Calculated properties

[HSE06] diamond-cubic Ge, monovacancy (V(Ge)), at the measured lattice, charge -3, spin 1/2, about C1 symmetry, nucleus: Ge with 4 Ge at 2.46 to 2.52 Å, 5.63 Å from the atom with the most spin (remark: probably depends on the cell's size; sensitive to the k-mesh; the isotropic part lacks core polarization): ⁷³Ge Fermi contact hyperfine interaction = -7.04 MHz, ⁷³Ge anisotropic hf coupling A_aniso (A∥ = A_iso + 2A_aniso) = -0.99 MHz
[PBEsol on HSE06 geometries] β-Si₃N₄, Si-site Ge paired with O in an interstitial position (Ge(Si)–Oᵢ), charge -1, spin 1/2, about C1 symmetry, nucleus: Ge with 4 N at 1.82 to 1.83 Å, part of the defect, 2.71 Å from the atom with the most spin (remark: this charge is never the stable one; the isotropic part lacks core polarization): ⁷³Ge Fermi contact hyperfine interaction = 0.11 MHz, ⁷³Ge anisotropic hf coupling A_aniso (A∥ = A_iso + 2A_aniso) = -0.22 MHz
[HSE06] quartz-type GeO₂, oxygen divacancy (V(O)–V(O)), charge -1, spin 1/2, about C2 symmetry, nucleus: Ge with 3 O at 1.80 to 1.82 Å, 2.74 Å from the atom with the most spin, mean of 2 alike (remark: the isotropic part lacks core polarization): ⁷³Ge Fermi contact hyperfine interaction = -423 MHz, ⁷³Ge anisotropic hf coupling A_aniso (A∥ = A_iso + 2A_aniso) = -6.32 MHz
[r²SCAN on HSE06 geometries] zinc-blende Si₀.₅Ge₀.₅ (space group F-43m), Si-site vacancy paired with H in an interstitial position (V(Si)–Hᵢ), an ordered alloy, charge -1, spin 1, about C3v symmetry, nucleus: Ge with 4 Si at 2.40 Å, 4.06 Å from the atom with the most spin, mean of 3 alike (remark: the isotropic part lacks core polarization): ⁷³Ge Fermi contact hyperfine interaction = -4.05 MHz, ⁷³Ge anisotropic hf coupling A_aniso (A∥ = A_iso + 2A_aniso) = -0.77 MHz
[PBEsol on HSE06 geometries] low quartz (SiO₂), Si-site Ge paired with Si-site Ge (Ge(Si)–Ge(Si)), charge -1, spin 1/2, about C1 symmetry, nucleus: Ge with 4 O at 1.72 to 1.75 Å, part of the defect, 2.87 Å from the atom with the most spin (remark: this charge is never the stable one; the isotropic part lacks core polarization): ⁷³Ge Fermi contact hyperfine interaction = -11.4 MHz, ⁷³Ge anisotropic hf coupling A_aniso (A∥ = A_iso + 2A_aniso) = 0.23 MHz